Calculations on a Vac_Si center in Pd2Si [P-62m] (crystallographic site with 2 equivalent positions per conventional cell, oriented site-symmetry symbol -6..) with PBEsol + dilute-defect thermodynamics (remark: the same calculation in r2SCAN missed its lab check on diffusion in compounds; the crystal distorts easily, so it may depend on the cell) yield an effective formation energy at 300 °C in the stoichiometric crystal of 1.76 eV, an E_f^eff (300 °C, 0.2 at.% excess Pd) of 0.58 eV and an E_f^eff (300 °C, 0.2 at.% excess Si) of 2.56 eV.
With PBEsol + dilute-defect thermodynamics, we obtain for an Al_i center in PtAl2 [Fm-3m] (lowest-energy non-dumbbell interstitial found, in an open site) (remark: not checked against measurements) an effective formation energy at 300 °C in the stoichiometric crystal of 0.36 eV, an E_f^eff (300 °C, 0.2 at.% excess Al) of 0.00 eV and an E_f^eff (300 °C, 0.2 at.% excess Pt) of 0.54 eV.
With r2SCAN + dilute-defect thermodynamics, we obtain for a Vac_Si center in Pt2Si [I4/mmm] (remark: this method missed its lab check on diffusion in compounds) an effective formation energy at 300 °C in the stoichiometric crystal of 1.16 eV, an E_f^eff (300 °C, 0.2 at.% excess Pt) of 0.00 eV and an E_f^eff (300 °C, 0.2 at.% excess Si) of 3.10 eV.
Calculations on interstitial Zr in Al3Zr [Pm-3m] (in an open site, not as a dumbbell, lowest such form found) with PBEsol + dilute-defect thermodynamics (remark: not checked against measurements) yield an effective formation energy at 300 °C in the stoichiometric crystal of 3.54 eV, an E_f^eff (300 °C, 0.2 at.% excess Al) of 4.31 eV and an E_f^eff (300 °C, 0.2 at.% excess Zr) of 2.90 eV.
Calculations on Lu_Al–Al_i defect pair in Al2Lu [Fd-3m] (lowest-energy configuration found) with PBEsol + dilute-defect thermodynamics (remark: not checked against measurements) yield an effective formation energy at 300 °C in the stoichiometric crystal of 4.59 eV, an E_f^eff (300 °C, 0.2 at.% excess Al) of 5.59 eV and an E_f^eff (300 °C, 0.2 at.% excess Lu) of 3.59 eV.
With r2SCAN + dilute-defect thermodynamics, we obtain for a Si_i center in YSi [Cmcm] (lowest-energy non-dumbbell interstitial found, in an open site) (remark: not checked against measurements; uses lower magnetic states in which it wasn't relaxed) an effective formation energy at 300 °C in the stoichiometric crystal of 3.18 eV, an E_f^eff (300 °C, 0.2 at.% excess Si) of 1.81 eV and an E_f^eff (300 °C, 0.2 at.% excess Y) of 5.26 eV.
With PBEsol + dilute-defect thermodynamics, we obtain for interstitial Ni in NiSi2 [Fm-3m] (in an open site, not as a dumbbell, lowest such form found) (remark: not checked against measurements; which defect holds an off-stoichiometry is unsure) an effective formation energy at 300 °C in the stoichiometric crystal of 2.20 eV, an E_f^eff (300 °C, 0.2 at.% excess Ni) of 1.60 eV and an E_f^eff (300 °C, 0.2 at.% excess Si) of 3.03 eV.
With PBEsol + dilute-defect thermodynamics, we obtain for a Vac_Al center in Al3Hf [I4/mmm] (D0_22 structure, Wyckoff multiplicity 4, site symmetry -4m2) (remark: the same calculation in r2SCAN missed its lab check on diffusion in compounds) an effective formation energy at 300 °C in the stoichiometric crystal of 2.65 eV, an E_f^eff (300 °C, 0.2 at.% excess Al) of 3.13 eV and an E_f^eff (300 °C, 0.2 at.% excess Hf) of 2.38 eV.